DFT results

Calculations on rock-salt BaO with rSCAN yield a Poisson's ratio νH in the Hill approximation of 0.290, an isotropic aggregate VP of 4.595 km s⁻¹, a transverse acoustic velocity vT in polycrystalline form of 2.500 km s⁻¹ and a θD from elastic constants of 300.1 K. In the lab, it shows a Poisson's ratio of 0.287 (rock salt, 296 K, adiabatic, Hill average of single-crystal constants, ultrasonic pulse), a longitudinal speed of sound of 4.528 km/s (rock salt, 296 K, adiabatic, Hill average of single-crystal constants, ultrasonic pulse), a transverse speed of sound of 2.43 km/s (rock salt, 298 K, adiabatic, Hill average of single-crystal constants, ultrasonic pulse) and a Debye temperature of 291 K (NaCl structure, from elastic constants, from measured elastic constants). Calculations on Li₆CdCl₈ (Fm3̄m, no. 225) with RPBE yield a Poisson's ratio νH in the Hill approximation of 0.238, an isotropic aggregate VP of 4.007 km s⁻¹, a transverse acoustic velocity vT in polycrystalline form of 2.351 km s⁻¹ and a θD from elastic constants of 282.8 K. Calculations on face-centered cubic Ag with DFT-PBEsol (remark: doubtful) yield a Poisson's ratio νH in the Hill approximation of 0.368 and an isotropic aggregate VP of 3.931 km s⁻¹. Experiment gives Ag (Fm-3m) a Poisson's ratio of 0.38 (298 K) and a longitudinal speed of sound of 3650 m/s, or 3.65 km/s (298 K). Calculations on ThRu2 (Fd-3m) with DFT-r2SCAN yield a Poisson's ratio νH in the Hill approximation of 0.476, an isotropic aggregate VP of 3.872 km s⁻¹, a transverse acoustic velocity vT in polycrystalline form of 0.822 km s⁻¹ and a θD from elastic constants of 105.7 K.